Computed values

## cleavage of bromine from surface-bound SiBr3N(CH3)2, with SiBr2N(CH3)2 and Br both staying adsorbed, on NbSi2(10-12) terminated by silicon
rev-vdW-DF2 results
remark: this method missed its lab check
reaction barrier measured from the adsorbed reactant: 0.46 eV
transition-state energy referenced to the vapor-phase reactant: -0.33 eV

## the reaction MoI* → Mo* + I* on Mo(110) precovered with 8.0 O per nm², 1.12 nm² cell
r²SCAN+rVV10//rev-vdW-DF2 results
remark: the same calculation in rev-vdW-DF2 missed its lab check on clean surfaces' barriers; the layer rearranges into a higher form than its reference, and a lower one may exist; the barrier may be too high, as the path starts above the reactants' lowest state
reaction barrier measured from the adsorbed reactant: 1.05 eV
transition-state energy relative to the separately adsorbed products: 0.73 eV

## RuO(CH2CHCHCH2)* dissociation into RuO* and CH2CHCHCH2* on Ru(10-11)
RPBE//rev-vdW-DF2 results
reaction barrier measured from the adsorbed reactant: 1.15 eV

## the reaction SiHF3* → SiHF2* + F* on W(110)
rev-vdW-DF2 results
remark: this method missed its lab check; it probably has a faster way to split; the saddle is mainly another motion than the bond's breaking
reaction barrier measured from the adsorbed reactant: 0.28 eV
transition-state energy referenced to the vapor-phase reactant: 0.06 eV

## the reaction MoO2Cl2* → MoOCl2* + O* on Si-terminated hexagonal MoSi2(10-11)
RPBE//rev-vdW-DF2 results
remark: the barrier may be too low, as DFT didn't follow the whole path
reaction barrier measured from the adsorbed reactant: 1.02 eV
transition-state energy referenced to the vapor-phase reactant: -0.55 eV

## the reaction CH3C(O)CHCHCHCH* → CH2C(O)CHCHCHCH* + H* on Rh(111)
r²SCAN+rVV10//rev-vdW-DF2 results
remark: the same calculation in rev-vdW-DF2 missed its lab check; the slab's lower magnetic state isn't used
reaction barrier measured from the adsorbed reactant: 0.45 eV

## fluorine loss from adsorbed SiFI (SiFI* → SiI* + F*) on the Ni/Si-terminated NiSi(010) slab with bulk axes b < a < c
optB88-vdW//rev-vdW-DF2 results
remark: the same calculation in rev-vdW-DF2 missed its lab check; a much lower path may exist
reaction barrier measured from the adsorbed reactant: 1.14 eV

## reaction SiC* → C* + Si* on Ru/Si-terminated CsCl-type RuSi(110)
r²SCAN+rVV10//rev-vdW-DF2 results
remark: the same calculation in rev-vdW-DF2 missed its lab check
reaction barrier measured from the adsorbed reactant: 0.53 eV

## the reaction SiHOC(CF3)(CHC(CF3)(O))* → hfac* + SiH* on Ir(111), hfac: hexafluoroacetylacetonate
optB88-vdW//rev-vdW-DF2 results
remark: the same calculation in rev-vdW-DF2 missed its lab check
reaction barrier measured from the adsorbed reactant: 0.64 eV

## the reaction Al(CH3CH(CH2)CH3)2(acac)* → Al(CH3CH(CH2)CH3)2* + acac* on Al/Sc-terminated Al3Sc(111), acac: acetylacetonate
r²SCAN+rVV10//rev-vdW-DF2 results
remark: the same calculation in rev-vdW-DF2 missed its lab check; DFT didn't follow the whole path
reaction barrier measured from the adsorbed reactant: 0.47 eV
transition-state energy referenced to the vapor-phase reactant: -1.23 eV

## CH3NCH(O)O* dissociation into CH3N* and HCOO* on Cu(111)
rev-vdW-DF2 results
remark: this method missed its lab check
reaction barrier measured from the adsorbed reactant: 0.40 eV

## CH2NH2* → CH2* + NH2* on Al/Ni-terminated NiAl(110)
optB88-vdW//rev-vdW-DF2 results
remark: the same calculation in rev-vdW-DF2 missed its lab check
reaction barrier measured from the adsorbed reactant: 1.15 eV

## dissociation of adsorbed SiH3I into adsorbed SiH2I and H on Si/Ti-terminated C54 TiSi2(131) (a < b < c setting)
rev-vdW-DF2 results
remark: this method missed its lab check; it probably has a faster way to split
reaction barrier measured from the adsorbed reactant: 0.02 eV
transition-state energy referenced to the vapor-phase reactant: -1.74 eV

## CCHCHCHC dissociation into CHCHCHC and atomic C on the Al-terminated (001) surface of θ-CuAl2
r²SCAN+rVV10//rev-vdW-DF2 results
remark: the same calculation in rev-vdW-DF2 missed its lab check
reaction barrier measured from the adsorbed reactant: 1.51 eV

## surface reaction C5H5* → cyclo[CCHCHCHCH]* + H* over Co(0001)
r²SCAN+rVV10//rev-vdW-DF2 results
remark: the same calculation in rev-vdW-DF2 missed its lab check
reaction barrier measured from the adsorbed reactant: 1.36 eV

## the reaction CH3OH* → CH3* + OH* on Ni-terminated δ-Ni2Si(100) (axes b < a < c)
rev-vdW-DF2 results
remark: this method missed its lab check
reaction barrier measured from the adsorbed reactant: 1.36 eV
transition-state energy referenced to the vapor-phase reactant: 0.52 eV

## Ti(CH3)2* → Ti(CH3)* + CH3* on N/Ti-terminated TiN(100)
r²SCAN+rVV10//rev-vdW-DF2 results
remark: the same calculation in rev-vdW-DF2 missed its lab check
reaction barrier measured from the adsorbed reactant: 1.66 eV

## MoON* decomposition to MoN* + O* over Mo/N-terminated β-Mo2N(001)
r²SCAN+rVV10//rev-vdW-DF2 results
remark: the same calculation in rev-vdW-DF2 missed its lab check
reaction barrier measured from the adsorbed reactant: 1.22 eV

## the reaction Ta(NH)Cl* → Ta(NH)* + Cl* on N-terminated ε-TaN(10-11)
RPBE//rev-vdW-DF2 results
reaction barrier measured from the adsorbed reactant: 0.86 eV

## dissociation of adsorbed CCN into adsorbed C2 and N on the Al/Co-terminated CoAl(110) surface
rev-vdW-DF2 results
remark: this method missed its lab check
reaction barrier measured from the adsorbed reactant: 1.42 eV